Simulation summary

## a-HfSiO4, reaction Si-O + H2O → Si-OH + H-O of one molecule with one Si-O bond, at one 1.65 Å bond picked for a low transition state, with the attacked Si bonded to 4 O, and the leaving O to 1 Si and 2 Hf at angles of 102° and 127° to the bond
r2SCAN+rVV10 results
remark: a learned potential made the glass; other bonds change too; the highest of 2 saddles; rough, as the saddle's unstable mode wasn't resolved; the attacked bond doesn't fully break; a higher saddle may lie on the way
zero-point energy (ZPE) contribution to the transition state energy, referenced to the isolated molecule and the empty glass: 0.10 eV

## a-SiCN:H with 39 at.% H (modeled as Si36N22C28H54), reaction Si-CH3 + HBr → Si-Br + CH4 of one molecule with one Si-CH3 bond, at one 1.87 Å bond picked for a low transition state, with the attacked Si bonded to 1 N and 3 C, and the leaving C to 3 H and 1 Si at angles of 111°, 111° and 112° to the bond
r2SCAN+rVV10 results
remark: the glass is a bond-switching model; the highest of 2 saddles; a higher saddle may lie on the way
zero-point energy (ZPE) contribution to the transition state energy, referenced to the isolated molecule and the empty glass: 0.00 eV

## a-SiO_x with x = 1.5 (simulation cell: Si44O66), reaction Si-Si + H2O → Si-OH + H-Si of one molecule with one Si-Si bond, at one 2.33 Å bond picked as typical, with the attacked Si bonded to 3 O and 1 Si, and the leaving Si to 1 O and 3 Si at angles of 104°, 108° and 114° to the bond
r2SCAN+rVV10 results
remark: the glass is a bond-switching model; other bonds change too; the highest of 2 saddles
zero-point energy (ZPE) contribution to the transition state energy, referenced to the isolated molecule and the empty glass: -0.04 eV

## a-Ga2O3, reaction Ga-O + H2O → Ga-OH + H-O of one molecule with one Ga-O bond, at one 1.84 Å bond picked as typical, with the attacked Ga bonded to 5 O, and the leaving O to 3 Ga at angles of 99° and 129° to the bond
r2SCAN+rVV10 results
remark: a learned potential made the glass; other bonds change too; the attacked bond doesn't fully break
zero-point energy (ZPE) contribution to the transition state energy, referenced to the isolated molecule and the empty glass: 0.00 eV
zero-point vibrational energy correction to the reaction energy (isolated molecule and bare glass as reactants): 0.12 eV

## amorphous SiBCN containing 8 atomic percent hydrogen (modeled as Si28B24N54C8H10), reaction Si-N + H2O → Si-OH + H-N of one molecule with one Si-N bond, at one 1.71 Å bond picked as typical, with the attacked Si bonded to 3 N and 1 C, and the leaving N to 1 H and 2 Si at angles of 114° and 128° to the bond
r2SCAN+rVV10 results
remark: the glass is a bond-switching model; this glass's gap and easiest reactions may be those of defects; the attacked bond doesn't fully break
zero-point energy (ZPE) contribution to the transition state energy, referenced to the isolated molecule and the empty glass: 0.01 eV
zero-point vibrational energy correction to the reaction energy (isolated molecule and bare glass as reactants): 0.14 eV

## amorphous Ta2O5 with 4.7 OH/nm², reaction C3H9OSi* + H2 → C3H10OSi + H* at a full inhibitor layer of (dimethylamino)trimethylsilane (bound by SiMe3(NMe2) + H* → SiC3H9* + C2H7N; 3.9 per nm²), 1.27 nm² cell
r2SCAN+rVV10 results
remark: one patch of a glass that a learned potential made; the slab has a lower form
zero-point vibrational energy (ZPVE) correction to the transition-state energy vs separated reactants: 0.13 eV

## organosilicate glass (SiCOH) with one methyl group to three Si (modelled as Si30C10O55H30), reaction Si-O + NH3 → Si-NH2 + H-O of one molecule with one Si-O bond, at one 1.6 Å bond picked as typical, with the attacked Si bonded to 4 O, and the leaving O to 2 Si at an angle of 153° to the bond
r2SCAN+rVV10 results
remark: the glass is a bond-switching model; rough, as the saddle's unstable mode wasn't resolved
zero-point energy (ZPE) contribution to the transition state energy, referenced to the isolated molecule and the empty glass: 0.12 eV

## amorphous SiOCN containing 11 atomic percent hydrogen (modeled as Si40O40N18C10H14), reaction Si-N + NH3 → Si-NH2 + H-N of one molecule with one Si-N bond, at one 1.73 Å bond picked as typical, with the attacked Si bonded to 2 O, 1 N and 1 C, and the leaving N to 3 Si at angles of 116° and 118° to the bond
r2SCAN+rVV10 results
remark: the glass is a bond-switching model; the attacked bond doesn't fully break; a higher saddle may lie on the way
zero-point energy (ZPE) contribution to the transition state energy, referenced to the isolated molecule and the empty glass: 0.01 eV

## hydroxylated (101) surface of α-cristobalite SiO2, 4.9 OH nm⁻², all single silanols, reaction O-Ru(EtCp)* + O3 → O-Ru(EtCpO3)* (oxidant's insertion; following O-H* + Ru(EtCp)(dmpd) → O-Ru(EtCp)* + Hdmpd; the grafted Ru is bonded to one O and one OH of the surface; dmpd = 2,4-dimethylpentadienyl), 1.63 nm² cell
r2SCAN+rVV10 results
remark: its electronic state is in doubt
ZPE correction to the apparent activation barrier, measured from the separated reactants: 0.03 eV

## borophosphosilicate glass (Si28B6P4O75, B:P:Si = 3:2:14), reaction P-O + HF → P-F + H-O of one molecule with one P-O bond, at one 1.56 Å bond picked as typical, with the attacked P bonded to 4 O, and the leaving O to 1 P and 1 Si at an angle of 151° to the bond
r2SCAN+rVV10 results
remark: the glass is a bond-switching model; other bonds change too; the highest of 3 saddles; the H passes by way of another atom; a higher saddle may lie on the way
zero-point energy (ZPE) contribution to the transition state energy, referenced to the isolated molecule and the empty glass: 0.05 eV

## hydrogenated amorphous Si network (H12Si108) in which 10% of the atoms are H, reaction Si-Si + H2 → Si-H + H-Si of one molecule with one Si-Si bond, at one 2.36 Å bond picked as typical, with the attacked Si bonded to 4 Si, and the leaving Si to 4 Si at angles of 88°, 102° and 111° to the bond
r2SCAN+rVV10 results
remark: a learned potential made the glass; other bonds change too; some cells of the glass have a lower form
zero-point energy (ZPE) contribution to the transition state energy, referenced to the isolated molecule and the empty glass: 0.01 eV
zero-point vibrational energy correction to the reaction energy (isolated molecule and bare glass as reactants): 0.10 eV

## a-Na2Si2O5, reaction Si-O + H2O → Si-OH + H-O of one molecule with one Si-O bond, at one 1.56 Å bond picked as typical, with the attacked Si bonded to 4 O, and the leaving O to 1 Si and 3 Na at angles of 112°, 113° and 144° to the bond
r2SCAN+rVV10 results
remark: a learned potential made the glass; other bonds change too; the attacked bond doesn't fully break; includes a lasting rearrangement of the glass
zero-point energy (ZPE) contribution to the transition state energy, referenced to the isolated molecule and the empty glass: 0.01 eV
zero-point vibrational energy correction to the reaction energy (isolated molecule and bare glass as reactants): 0.14 eV